First-principles data

- USeO<sub>5</sub> (space group P2<sub>1</sub>/m), 2D sheet, 2 monolayers: r2SCAN+D3(BJ) electron affinity 4.95 eV
- Ag<sub>2</sub>GeSSe<sub>2</sub> (space group Cmc2<sub>1</sub>), (100) surface plane, 12.1 Å thick film: HISS (remark: doubtful: this k-mesh is coarse for a metal) electron affinity 4.19 eV
- MgZnTe<sub>2</sub>, thin (110)-oriented layer, ~11 Å thick, outermost Te replaced by Se: GAM electron affinity 3.62 eV
- HgZn2S3 (space group R3m), (11-20) surface, 7.8 Å film: mBEEF electron affinity 4.23 eV
- Cs<sub>2</sub>AgCuBr<sub>6</sub> (space group I4/mmm), (100) surface plane, 11.1 Å thick film: HSE06 electron affinity 5.73 eV
- LaCrS<sub>3</sub> (space group Pnma), (001) surface plane, 6.5 Å thick film: HISS electron affinity 3.30 eV
- diphosphorus trisulfide (space group Pmn2<sub>1</sub>), 2D sheet, 2 monolayers: LDA electron affinity 3.76 eV
- Rb<sub>2</sub>CuTaSe<sub>4</sub> (space group Fddd), (010) surface plane, 6.9 Å thick film: HISS electron affinity 2.13 eV
- InGa<sub>4</sub>PAs<sub>4</sub> (space group Imm2), (010) surface plane, 8.1 Å thick film: PBEsol+D3(BJ) electron affinity 3.92 eV
- Cs2AuCdO (space group P21/m), (010) surface, 9.7 Å film: PBEsol electron affinity 2.13 eV
- Cd<sub>4</sub>AsSe<sub>2</sub>I (space group I-42m), (100) surface plane, 9.3 Å thick film: HSE06 electron affinity 3.60 eV
- YAgS<sub>2</sub> (space group C2), (100) surface plane, 13.3 Å thick film: r²SCAN electron affinity 4.24 eV
- SnGeSSe3 (space group P21/m), sheet, 1 layer: HSE06+D3 electron affinity 5.36 eV
- Ga3NAsSb (space group Imm2), (100) surface, 11.2 Å film: r²SCAN electron affinity 4.57 eV
- TlAu<sub>3</sub>O<sub>6</sub> (space group C2/m), 2D sheet, 2 monolayers: HSE06+D3 electron affinity 4.64 eV
- calcium nitride bromide (space group R-3m), (11-20) surface plane, 5.5 Å thick film: LDA electron affinity 2.73 eV
- Hg<sub>3</sub>STe<sub>2</sub> (space group I-4m2), (100) surface plane, 8.9 Å thick film: TASK electron affinity 4.22 eV
- HgPbO<sub>3</sub> (space group R-3), (11-20) surface plane, 11.6 Å thick film: LDA electron affinity 6.73 eV
- ZrPbO4 (space group I41/a), (110) surface, 3.7 Å film: SOGGA electron affinity 5.41 eV
- GaAl<sub>2</sub>PSb<sub>2</sub> (space group Cm), (010) surface plane, 10.5 Å thick film: HSE06 electron affinity 4.15 eV
- BaPdO<sub>3</sub> (space group C2/m), (010) surface plane, 11.3 Å thick film: HSE06 electron affinity 3.19 eV
- VSe<sub>2</sub>H (space group R3m), 2D sheet, 3 monolayers: HSE06+D3(BJ) electron affinity 4.15 eV
- Zr<sub>3</sub>SSe<sub>5</sub> (space group P31m), 2D sheet, 1-layer-thick film: r2SCAN-L electron affinity 5.05 eV
- SrLa2S2F4 (space group I4/mmm), (100) surface, 8.0 Å film: HISS electron affinity 1.96 eV
- InAlSe<sub>2</sub> (space group P-1), (010) surface plane, 5.0 Å thick film: PBEsol electron affinity 3.69 eV
- LaHS<sub>2</sub> (space group P2<sub>1</sub>/m), (100) surface plane, 15.6 Å thick film: optB88-vdW electron affinity 3.10 eV
- YGaF<sub>6</sub> (space group Fm-3m), (001) surface plane, 4.1 Å thick film: PBEsol electron affinity 3.65 eV
- LuVO<sub>3</sub> perovskite, (100) surface plane, 8.3 Å thick film: r²SCAN electron affinity 3.18 eV
- lead sesquioxide, thin (001)-oriented layer, ~9 Å thick, outermost Pb replaced by Ge: HISS electron affinity 5.43 eV
- Cs2NbSeCl5 (space group I4mm), (100) surface, 10.9 Å film: r²SCAN electron affinity 4.62 eV
- RbSb<sub>2</sub>Se<sub>4</sub> (space group P-1), (110) surface plane, 10.6 Å thick film: optPBE-vdW electron affinity 3.39 eV
- TlInF3 (space group C2/m), (010) surface, 4.4 Å film: HISS electron affinity 2.75 eV